Calculated properties

an O vacancy near the interface of amorphous Al2O3 on ZnO(11-20), 3.8 Å into the ZnO from interface 1, total charge +1, reaction: H in the O vacancy → the vacancy + H on a nearby anion by r²SCAN + transition-state theory with a kT/h prefactor (remark: one path at one site in one model; the products have a lower arrangement; not checked against measurements) -> base-10 logarithm of the reverse rate constant (s⁻¹) including zero-point energy at 125 °C -0.1, base-10 logarithm of the reverse rate constant (s⁻¹) including zero-point energy at 400 °C 5.5
step in which adsorbed Ti(NH₂)I₂ and adsorbed H react to give adsorbed Ti(NH₂)I and adsorbed HI on N/Ti-terminated TiN(100) by RPBE//rev-vdW-DF2 (remark: this method puts whole depositions too far uphill) -> ΔE_rxn (species adsorbed separately) 1.75 eV